First-principles data

cubic boron phosphide, As$_{\mathrm{B}}$ defect, neutral defects, 1 × 10²⁰ cm⁻³, 300 K, RTA by HSE06 (partly with r2SCAN force constants) + T-matrix and Boltzmann transport (remark: the same calculation in r2SCAN missed its lab check; rough, as its electronic state depends on the k-points; the force constants are rough) → frequency up to which the spectral thermal conductivity integrates to 50% of κ$_{lat}$ 4.8 THz, phonon MFP Λ at κ$_{cum}$/κ$_{L}$ = 50% 140 nm
wurtzite-structure Al$_{0.75}$Sc$_{0.25}$N containing 8.33 at.% calcium and 8.33 at.% titanium relative to total cations, fully relaxed, single Al$_{28}$Sc$_{12}$Ti$_{4}$Ca$_{4}$N$_{48}$ SQS by r2SCAN+rVV10 (remark: this method missed its lab check) → ε$_{∞}$,⊥ 5.26, electronic dielectric constant along [0001] 5.53
N(Si)2 dangling-bond defect near the Si(001)/Si$_{3}$N$_{4}$ interface, 4.4 Å into the amorphous Si3N4 from interface 1, total charge 0, reaction: N• + H2 → N-H + H by LC-ωPBE (remark: one path at one site in one model; not checked against measurements) → E$_{TS}$ relative to neutral DB + H$_{2}$(g) 0.71 eV, asymptotic reaction energy (separated reactants to separated products) -0.27 eV
α-quartz SiO2(0001) with 9.7 geminal silanols per nm², then modified (OH replaced by F: 6.3 per nm²), recoil ejection of SiF2 from the surface, 1.44 nm² cell, 0 K, one simulation of a 17.77 eV kick along the outward normal to the whole SiF$_{2}$ unit, which is anchored by 2 Si-O bonds and whose Si sits 1.28 Å below the top atom by r2SCAN molecular dynamics (remark: may be off, as the trajectory didn't conserve energy well) → maximum magnitude of the restoring force acting on the outgoing SiF$_{2}$ 9.43 eV/Å, Δz of SiF$_{2}$ at F$_{max}$ 1.28 Å, θ of ejected SiF$_{2}$O (from the normal, on clearing the surface) 37 °, parallel kinetic energy E$_{∥}$ of SiF$_{2}$O on clearing the surface 0.21 eV, internal kinetic energy E$_{kin}$,int of SiF$_{2}$O on clearing the surface 1.40 eV, slab KE as the SiF$_{2}$O fragment clears the surface 5.55 eV
tetragonal hafnium oxide, C$_{\mathrm{i}}$ defect by r2SCAN with HSE06 band edges (remark: a lower state may be missing) → ZPL energy for hole capture by the 0 charge state 3.69 eV, Franck–Condon relaxation energy on hole trapping by the 0 charge state 1.35 eV, mean phonon energy E$_{ph}$ for capture of a hole by the 0 charge state 69 meV, classical energy barrier for hole capture by multiphonon emission at charge 0 1.00 eV, PL band width W(300 K) for hole capture by the 0 state 0.77 eV
bare W(110), bis(ethylcyclopentadienyl)ruthenium adsorbed on a full inhibitor layer of ethanol (bound by EtOH → C2H5O* + ½ H2; 6.7 per nm²), 1.48 nm² cell by r2SCAN+rVV10 → nearest-neighbour distance from the molecule's C to inhibitor H 2.58 Å, z-position of the precursor Ru relative to the top heavy atom of the undisturbed layer 3.8 Å, net Bader charge of the adsorbed molecule 0.00 e
free pair of neutral molybdenum and lanthanum atoms, head-on impact, CM-frame energies, lowest electronic state obtained by scalar-relativistic PBE0 (remark: not checked against measurements) → r$_{min}$(E = 1 eV) 1.838 Å, r$_{min}$(E = 3 eV) 1.770 Å, r$_{min}$(E = 10 eV) 1.634 Å, r$_{min}$(E = 30 eV) 1.452 Å, r$_{min}$(E = 100 eV) 1.208 Å, r$_{min}$(E = 300 eV) 0.967 Å
free pair of neutral sulfur and platinum atoms, lowest state found, E(AB) − E(A) − E(B) by scalar-relativistic PBE0 (remark: not checked against measurements; lacks spin-orbit coupling, which matters here) → E$_{int}$ at R = 1 Å 127.3 eV, E$_{int}$ at R = 1.1 Å 76.90 eV, E$_{int}$ at R = 1.2 Å 46.02 eV, E$_{int}$ at R = 1.3 Å 26.68 eV, E$_{int}$ at R = 1.4 Å 14.38 eV, E$_{int}$ at R = 1.5 Å 6.535 eV
second intermediate in the aqueous cleavage of the Si-H bond of Si(OSiH3)3-H (a cluster model of silicon's native oxide) by OH⁻ with N(CH3)4⁺, 3 further explicit waters, etchant at 1 mol/L, its parts already together, associative path; at this point: with the bond broken and a new group on the center by ωB97M-V/SMD//B3LYP-D4 → intrinsic atomic orbital partial charge on the central silicon atom 1.91 e, IAO charge on the leaving H -0.51 e
dissociative electron capture by gaseous NHBr to give NH + Br⁻ by ωB97M-V//ωB97X-D3(BJ) (remark: not checked against measurements) → thermochemical onset at 0 K -1.14 eV
SiH$_{2}$N(C(CH$_{3}$)(NCH$_{3}$))(CH$_{3}$) on a (10$\bar{1}$1)-oriented Ru surface by rev-vdW-DF2 (remark: some starts fell apart, so it may be short-lived) → adsorbate net charge from Bader charge analysis -0.25 e, ΔΦ$_{ads}$ at an area of 0.93 nm² per adsorbate -1.06 eV, highest unscaled harmonic adsorbate frequency ω$_{max}$ 3014 1/cm
pristine (001) facet of monoclinic-phase WO$_{3}$, ordered monolayer of the alcohol C4H10O (R-OH → RO* + H*, R = butyl, H* on a surface anion) by r2SCAN+rVV10 on rev-vdW-DF2 geometries (remark: this kind of calculation missed its lab check; at one density or more, protons moved, so the layer isn't quite the equation's product) → energetically most favourable coverage on a per-molecule basis, of 1.84 and 3.69 3.69 molecules/nm²
amorphous SiO$_{2}$ with one added Co atom, E$_{F}$ − E$_{VBM}$ = E$_{g}$/2 by r2SCAN+rVV10 on r2SCAN geometries (remark: not checked against measurements; a learned potential made the glass) → thermodynamically stable charge state 1 e
MgAl2O4 spinel (Fd-3m), H on O's site by r2SCAN with HSE06 band edges (remark: a charge may not be stable; the host's gap may be too narrow; the carriers probably lie mostly on the host's atoms; this method missed its lab check) → E(1-/1+) - E$_{VBM}$ 6.66 eV, E$_{CBM}$ - E(1-/1+) 0.53 eV
zincblende GeSi, Cu$_{\mathrm{Si}}$ defect by DD-RSH-CAM (remark: less sure for a partly filled d or f shell; a lower state may be missing; a charge may not be stable; this method missed its lab check) → E(0/1+) - E$_{VBM}$ 0.07 eV, donor ionization energy (0/1+) 0.94 eV
interstitial H in a non-crystalline In-Ga-Zn mixed oxide (In:Ga:Zn = 4:2:3 by moles of metal), Δμ = 0 relative to ½H$_{2}$, E$_{F}$ = CBM, sample 3 with 168 atoms by r2SCAN (remark: a learned potential made the glass; not checked against measurements) → ΔE$_{f}$ of the most stable configuration among the sites, q = +1 -1.51 eV, minimum formation energy across sites in the -1 charge state, excluding non-hydride configurations at -1 0.05 eV
Be-substituted rocksalt MgO (2 Be_Mg per 16-f.u. cell), one quasi-random cell, (001) film at -1% biaxial strain, space group P1, pseudocubic axes a ≤ b, single domain at 0 K and fixed strain by PBEsol (remark: not checked against measurements; r2SCAN+rVV10 misses the rise in permittivity seen in real (Be,Mg)O films) → large-signal ε$_{r}$ (E ⊥ film plane, ±1 MV/cm) 11.0, change in out-of-plane polarization from 0 to 1 MV/cm 0.88 μC cm⁻², stored energy density at an out-of-plane field of 1 MV/cm 0.44 J/cm³
CH2CHCH2 adsorbed on Co/Si-terminated CoSi(100) precovered with 13.7 Si per nm², 1.17 nm² cell by rev-vdW-DF2 (remark: the surface itself rearranges; the layer rearranges into a higher form than its reference, and a lower one may exist) → nearest surface Si distance from adsorbate C 1.91 Å, max. C-H bond length (adsorbate) 1.11 Å, C–C bond length in the adsorbate 1.55 Å
clean TiN(100) surface, C atom (bonded to 3 H and Si; one of 3 alike) of intact adsorbed SiMe3(OEt), at a coverage of 0.86/nm² by r2SCAN ΔSCF on r2SCAN+rVV10 geometries (remark: not checked against measurements) → initial-state part of the C 1s shift (relative to C bonded to 3 H and Si in gaseous SiMe3(OEt), after adding the adsorbate-free surface's work function) 0.77 eV
α-Al$_{2}$O$_{3}$ (0001) (hydroxylated, bridging OH: 15.3 nm⁻²), C atom (in C6H17HfN2O; bonded to 2 H, N and C; one of 2 alike) of the adsorbed product of the step O-Hf(NEtMe)3* + H2O → O-Hf(NEtMe)2(OH)* + HNEtMe (earlier: Hf(NEtMe)4 binds at O-H and loses NEtMe as HNEtMe), at a coverage of 0.73/nm² by PBEsol ΔSCF on r2SCAN+rVV10 geometries (remark: not checked against measurements; the product may have lower forms) → C 1s core-level shift with respect to C bound to 2 H, N and C in gaseous TEMAH -1.32 eV
6-fold site of α-AlF$_{3}$(01$\bar{1}$2), ligand transfer F* + Al(CH3)3 → CH3* + AlF(CH3)2, which hands CH3 to a top Al atom (originally bonded to 6 F), 1.92 nm² surface cell by RPBE//r2SCAN+rVV10 (remark: not checked against measurements) → ΔE$_{ads}$ before reaction (negative if bound) -0.61 eV, reaction energy ΔE = E(separated products) − E(separated reactants) 0.00 eV, final-state energy before desorption, relative to the separated reactants -0.85 eV, product desorption energy 0.85 eV
Pbca Hf$_{0.5}$Zr$_{0.5}$O$_{2}$ with 6.25% Si cation-site substitution and 3.12% uncompensated O-site vacancies, fully relaxed, single Hf$_{15}$Zr$_{15}$Si$_{2}$O$_{62}$ SQS by r2SCAN+rVV10 (remark: not checked against measurements; the polar phase is strongly distorted) → energy relative to the polar orthorhombic Pca2_1 phase 28.2 meV per formula unit
P21/c-Hf$_{0.5}$Zr$_{0.5}$O$_{2}$, epitaxially strained to the (011) plane of the polar phase at +2% biaxial strain, in its own lowest-energy orientation, single Hf$_{16}$Zr$_{16}$O$_{64}$ SQS by PBEsol (remark: not checked against measurements) → shortest pseudocubic lattice parameter 4.905 Å, b$_{pc}$ (a$_{pc}$ ≤ b$_{pc}$ ≤ c$_{pc}$) 5.029 Å, maximum pseudocubic lattice parameter 5.347 Å
a-Al$_{2}$O$_{3}$ on a-SiO$_{2}$, Si atom (bonded to 3 O at 1.62 to 1.63 Å and 1 Si at 2.31 Å; 1.5 Å from the defect's centre; 1.0 Å into the amorphous SiO2 from the interface) at an O vacancy (charge 0; 1.7 Å into the amorphous SiO2 from the interface) in a stack by r2SCAN ΔSCF on HSE06 geometries (remark: atoms' shifts narrowly missed their lab check; one small model of the interface; the frozen core made Si's shifts 12% too large in test molecules) → E$_{B}$(Si 2p, with defect) − E$_{B}$(Si 2p, same atom without defect) -0.70 eV